Calculated properties

Te substituting for Si in CdSiP2 (space group I-42d) (1 in 10) was studied in DFT (LDA) (remark: doubtful: it includes the strain energy of another functional's geometry), where its ΔE$_{sub}$ equals 3.23 eV. Within optB88-vdW, a silver atom occupying an iridium lattice site (AgIr) in SrIr$_{2}$Ge$_{2}$ (space group I4/mmm, #139) (substituted fraction x = 1/10) (remark: doubtful: it includes the strain energy of another functional's geometry) is found to have a ΔE$_{sub}$ of 1.47 eV. Within DFT-r2SCAN, an aluminum atom occupying a silicon lattice site (AlSi) (next to 6 Mo, 3 Si and 1 Ti) in Ti$_{2}$Mo$_{4}$Si$_{5}$ (space group C2/c, #15) (substituted fraction x = 1/20) is found to have a ΔE$_{sub}$ of 0.33 eV. Within BEEF-vdW, a niobium atom occupying a tantalum lattice site (NbTa) in ZrTaS$_{2}$Te$_{2}$ (space group P3m1, #156) (substituted fraction x = 1/4) (remark: doubtful: it includes the strain energy of another functional's geometry) is found to have a ΔE$_{sub}$ of -0.26 eV. Within DFT-r2SCAN, an aluminum atom occupying an indium lattice site (AlIn) (next to 4 Po) in AgIn$_{2}$Po$_{3}$At (space group P1, #1) (substituted fraction x = 1/8) (remark: doubtful: it includes the strain energy of another functional's geometry) is found to have a ΔE$_{sub}$ of -0.02 eV. A nitrogen atom occupying an oxygen lattice site (NO) in Hf$_{2}$Zr$_{2}$C$_{3}$O (space group R$\bar{3}$m, #166) (substituted fraction x = 1/4) was studied in vdW-DF2 (remark: doubtful: it includes the strain energy of another functional's geometry), where its ΔE$_{sub}$ equals 1.64 eV. An indium atom occupying a scandium lattice site (InSc) in Sc$_{2}$MnS$_{4}$ (space group I4$_{1}$/amd, #141) (substituted fraction x = 1/8) was studied in DFT-PBEsol (remark: not the ground state), where its ΔE$_{sub}$ equals 3.64 eV. Within DFT-HSE06, As substituting for Si in CeMo2CSi2 (space group P4/mmm) (1 in 8) is found to have a ΔE$_{sub}$ of 0.10 eV. Ge substituting for As in Ag2VAsO6 (space group P-1) (1 in 4) was studied in DFT-PBEsol, where its ΔE$_{sub}$ equals -0.16 eV. Fe substituting for Pt in Li2PtH6 (space group Fm-3m) (1 in 8) was studied in DFT (LDA) (remark: doubtful: it includes the strain energy of another functional's geometry), where its ΔE$_{sub}$ equals 3.58 eV. Within DFT-r2SCAN, Ga substituting for Al in RhPt2CuAl8 (space group P422) (1 in 16) (remark: doubtful: it includes the strain energy of another functional's geometry) is found to have a ΔE$_{sub}$ of 0.31 eV. An antimony atom occupying a phosphorus lattice site (SbP) in CsRbCd$_{2}$P$_{2}$ (space group P$\bar{3}$m1, #164) (substituted fraction x = 1/8) was studied in MS1 (remark: doubtful: it includes the strain energy of another functional's geometry), where its ΔE$_{sub}$ equals -0.04 eV.